Calculated properties

## P-3m1 HfS2 doped with 1.7×10^21 cm^-3 Ta on Hf sites (11.1% substitution), neutral dopants periodically arranged in the layered bulk, cell fixed to the undoped r2SCAN+rVV10 one, spin-orbit interaction omitted
HSE06 on r2SCAN+rVV10 geometries results
remark: not checked against measurements; its carriers are neither clearly free nor bound
valence-band shift ΔEv relative to the undoped crystal, aligned at the host cores: -0.028 eV
remaining spectral weight at the top of the valence band: 100 %
Ta share of the VB edge: 0.2 %

## GaP (F-43m) with Si on 3.12% of the Ga sites (7.7×10²⁰ cm⁻³), periodic array of neutral dopants, at the undoped r2SCAN lattice, no spin-orbit coupling
LAK on r2SCAN geometries results
remark: not checked against measurements
valence-band shift ΔEv relative to the undoped crystal, aligned at the host cores: -0.057 eV
remaining spectral weight at the top of the valence band: 98 %
Si share of the VB edge: 0.3 %
energy shift of the bottom of the conduction band on doping, with the cores of the host atoms lined up: -0.115 eV
fraction of spectral weight preserved at the conduction band edge: 88 %
projection of the CBM state onto Si: 5.3 %

## Sn-substituted AlN (P63mc, Al-site dopant fraction 6.25%, dopant concentration 3.0×10²¹ cm⁻³), without spin-orbit coupling, periodic arrangement of neutral dopant atoms, undoped bulk r2SCAN cell dimensions
HSE06 on r2SCAN geometries results
remark: not checked against measurements
valence-band shift ΔEv relative to the undoped crystal, aligned at the host cores: -0.035 eV
remaining spectral weight at the top of the valence band: 88 %
Sn share of the VB edge: 2.0 %
VB edge exchange splitting (minority spin minus majority spin): 0.113 eV

## Ce-doped MgZnO2 (Pmc2₁) with 3.12% of the Zn sites replaced by Ce (6.6×10²⁰ cm⁻³), ordered alloy, periodically repeated neutral dopants, lattice constants fixed at the undoped r2SCAN values, no SOC
r2SCAN meta-GGA results
remark: not checked against measurements; its carriers are neither clearly free nor bound
valence-band shift ΔEv relative to the undoped crystal, aligned at the host cores: -0.019 eV
remaining spectral weight at the top of the valence band: 94 %
Ce share of the VB edge: 0.0 %
VB edge exchange splitting (minority spin minus majority spin): 0.000 eV
energy shift of the bottom of the conduction band on doping, with the cores of the host atoms lined up: 0.002 eV
fraction of spectral weight preserved at the conduction band edge: 94 %

## Se-site-doped 2H-WSe2 (P63/mmc) with an atomic ratio Si/(Se + Si) of 2.08% (6.7×10²⁰ cm⁻³), neutral dopants periodically arranged in the layered bulk, cell fixed to the undoped r2SCAN+rVV10 one, spin-orbit interaction omitted
r2SCAN on r2SCAN+rVV10 geometries results
remark: not checked against measurements
valence-band shift ΔEv relative to the undoped crystal, aligned at the host cores: -0.070 eV
remaining spectral weight at the top of the valence band: 87 %
Si share of the VB edge: 1.8 %
energy shift of the bottom of the conduction band on doping, with the cores of the host atoms lined up: 0.017 eV
fraction of spectral weight preserved at the conduction band edge: 96 %
projection of the CBM state onto Si: 0.1 %

## ZnSe (F-43m) with Br on 3.12% of the Se sites (6.9×10²⁰ cm⁻³), periodic array of neutral dopants, at the undoped r2SCAN lattice, no spin-orbit coupling
r2SCAN meta-GGA results
remark: not checked against measurements
valence-band shift ΔEv relative to the undoped crystal, aligned at the host cores: -0.064 eV
remaining spectral weight at the top of the valence band: 97 %
Br share of the VB edge: 0.8 %
energy shift of the bottom of the conduction band on doping, with the cores of the host atoms lined up: -0.069 eV
fraction of spectral weight preserved at the conduction band edge: 99 %
projection of the CBM state onto Br: 1.1 %

## Mo-site-doped 2H-MoTe2 (P63/mmc) with an atomic ratio W/(Mo + W) of 4.17% (5.4×10²⁰ cm⁻³), neutral dopants periodically arranged in the layered bulk, cell fixed to the undoped r2SCAN+rVV10 one, spin-orbit interaction omitted
r2SCAN on r2SCAN+rVV10 geometries results
remark: not checked against measurements
valence-band shift ΔEv relative to the undoped crystal, aligned at the host cores: -0.001 eV
remaining spectral weight at the top of the valence band: 100 %
W share of the VB edge: 2.2 %
energy shift of the bottom of the conduction band on doping, with the cores of the host atoms lined up: 0.004 eV
fraction of spectral weight preserved at the conduction band edge: 99 %
projection of the CBM state onto W: 1.7 %

## heavily doped CdTe (F-43m) with 3.12% substitution of Te by I ([I] = 4.5×10²⁰ cm⁻³), neutral dopants in a periodic supercell, lattice constants fixed at the undoped r2SCAN+rVV10 values, without SOC
TASK on r2SCAN geometries results
remark: not checked against measurements
valence-band shift ΔEv relative to the undoped crystal, aligned at the host cores: -0.055 eV
remaining spectral weight at the top of the valence band: 97 %
I share of the VB edge: 0.7 %
energy shift of the bottom of the conduction band on doping, with the cores of the host atoms lined up: -0.065 eV
fraction of spectral weight preserved at the conduction band edge: 100 %
projection of the CBM state onto I: 0.8 %

## Mg-substituted AlP (F-43m, Al-site dopant fraction 6.25%, dopant concentration 1.5×10²¹ cm⁻³), without spin-orbit coupling, periodic arrangement of neutral dopant atoms, undoped bulk r2SCAN cell dimensions
TASK on r2SCAN geometries results
remark: not checked against measurements
valence-band shift ΔEv relative to the undoped crystal, aligned at the host cores: 0.122 eV
remaining spectral weight at the top of the valence band: 91 %
Mg share of the VB edge: 1.0 %
energy shift of the bottom of the conduction band on doping, with the cores of the host atoms lined up: 0.095 eV
fraction of spectral weight preserved at the conduction band edge: 98 %
projection of the CBM state onto Mg: 0.8 %

## GaAlAs2 (space group P-4m2) with 12.5% of the Al atoms replaced by Be (1.4×10²¹ cm⁻³), ordered alloy, periodically repeated neutral dopants, lattice constants fixed at the undoped r2SCAN values, no SOC
HSE06 on r2SCAN geometries results
remark: not checked against measurements
valence-band shift ΔEv relative to the undoped crystal, aligned at the host cores: 0.157 eV
remaining spectral weight at the top of the valence band: 99 %
Be share of the VB edge: 1.3 %
energy shift of the bottom of the conduction band on doping, with the cores of the host atoms lined up: 0.061 eV
fraction of spectral weight preserved at the conduction band edge: 100 %
projection of the CBM state onto Be: 0.7 %

## heavily doped GaSb (F-43m) with 3.12% substitution of Ga by In ([In] = 5.5×10²⁰ cm⁻³), neutral dopants in a periodic supercell, lattice constants fixed at the undoped r2SCAN+rVV10 values, without SOC
r2SCAN meta-GGA results
remark: not checked against measurements
valence-band shift ΔEv relative to the undoped crystal, aligned at the host cores: 0.011 eV
remaining spectral weight at the top of the valence band: 99 %
In share of the VB edge: 0.9 %
energy shift of the bottom of the conduction band on doping, with the cores of the host atoms lined up: 0.028 eV
fraction of spectral weight preserved at the conduction band edge: 98 %
projection of the CBM state onto In: 0.6 %

## rutile GeO2 (P42/mnm) with F/(F+O) = 2.08% (1.5×10²¹ cm⁻³), without spin-orbit coupling, periodic arrangement of neutral dopant atoms, undoped bulk r2SCAN cell dimensions
r2SCAN meta-GGA results
remark: not checked against measurements
valence-band shift ΔEv relative to the undoped crystal, aligned at the host cores: -0.060 eV
remaining spectral weight at the top of the valence band: 98 %
F share of the VB edge: 0.2 %
energy shift of the bottom of the conduction band on doping, with the cores of the host atoms lined up: -0.122 eV
fraction of spectral weight preserved at the conduction band edge: 99 %
projection of the CBM state onto F: 0.5 %

## Ge-doped MgZnO2 (Pmc2₁) with 3.12% of the Mg sites replaced by Ge (6.6×10²⁰ cm⁻³), ordered alloy, periodically repeated neutral dopants, lattice constants fixed at the undoped r2SCAN values, no SOC
r2SCAN meta-GGA results
remark: not checked against measurements
valence-band shift ΔEv relative to the undoped crystal, aligned at the host cores: -0.032 eV
remaining spectral weight at the top of the valence band: 83 %
Ge share of the VB edge: 0.0 %
energy shift of the bottom of the conduction band on doping, with the cores of the host atoms lined up: 0.215 eV
fraction of spectral weight preserved at the conduction band edge: 82 %
projection of the CBM state onto Ge: 7.3 %

## Zn2SnO4 (P4122) with W on 6.25% of the Zn sites (1.5×10²¹ cm⁻³), periodic array of neutral dopants, site beside 6 O, at the undoped r2SCAN lattice, site symmetry 2, no spin-orbit coupling
LAK on r2SCAN geometries results
remark: not checked against measurements
valence-band shift ΔEv relative to the undoped crystal, aligned at the host cores: -0.090 eV
remaining spectral weight at the top of the valence band: 85 %
W share of the VB edge: 0.3 %
VB edge exchange splitting (minority spin minus majority spin): 0.020 eV
energy shift of the bottom of the conduction band on doping, with the cores of the host atoms lined up: -0.067 eV
fraction of spectral weight preserved at the conduction band edge: 74 %

## HfS2 (P-3m1) with 11.1% V substitution for Hf (1.7×10²¹ cm⁻³), neutral dopants periodically arranged in the layered bulk, cell fixed to the undoped r2SCAN+rVV10 one, spin-orbit interaction omitted
TASK on r2SCAN+rVV10 geometries results
remark: not checked against measurements
valence-band shift ΔEv relative to the undoped crystal, aligned at the host cores: 0.045 eV
remaining spectral weight at the top of the valence band: 96 %
V share of the VB edge: 1.8 %
VB edge exchange splitting (minority spin minus majority spin): -0.041 eV
energy shift of the bottom of the conduction band on doping, with the cores of the host atoms lined up: 0.004 eV
fraction of spectral weight preserved at the conduction band edge: 59 %

## ZnTe (F-43m) with In on 1.56% of the Zn sites (2.8×10²⁰ cm⁻³), periodic array of neutral dopants, at the undoped r2SCAN+rVV10 lattice, no spin-orbit coupling
r2SCAN meta-GGA results
remark: not checked against measurements; its carriers are neither clearly free nor bound
valence-band shift ΔEv relative to the undoped crystal, aligned at the host cores: -0.001 eV
remaining spectral weight at the top of the valence band: 99 %
In share of the VB edge: 0.2 %
VB edge exchange splitting (minority spin minus majority spin): 0.005 eV